gaseous ZnF(acac), name: (acetylacetonato)fluorozinc
functional: G0W0@ωB97X-D3(BJ)//ωB97X-D3(BJ)
remark: not checked against measurements
vertical ionization energy from occupied level 20 (counted from the HOMO, degenerate levels as one): 18.9 eV
vertical ionization energy from occupied level 21 (counted from the HOMO, degenerate levels as one): 20.0 eV
vertical ionization energy from occupied level 22 (counted from the HOMO, degenerate levels as one): 23.2 eV
vertical ionization energy from occupied level 23 (counted from the HOMO, degenerate levels as one): 24.5 eV
vertical ionization energy from occupied level 24 (counted from the HOMO, degenerate levels as one): 25.3 eV
vertical ionization energy from occupied level 25 (counted from the HOMO, degenerate levels as one): 32.3 eV

gaseous AlMe2(hfac), name: (hexafluoroacetylacetonato)dimethylaluminium
functional: G0W0@ωB97X-D3(BJ)//ωB97X-D3(BJ)
remark: not checked against measurements
vertical ionization energy from occupied level 20 (counted from the HOMO, degenerate levels as one): 21.7 eV
vertical ionization energy from occupied level 21 (counted from the HOMO, degenerate levels as one): 21.8 eV
vertical ionization energy from occupied level 22 (counted from the HOMO, degenerate levels as one): 22.7 eV
vertical ionization energy from occupied level 23 (counted from the HOMO, degenerate levels as one): 24.4 eV
vertical ionization energy from occupied level 24 (counted from the HOMO, degenerate levels as one): 25.3 eV
vertical ionization energy from occupied level 25 (counted from the HOMO, degenerate levels as one): 26.4 eV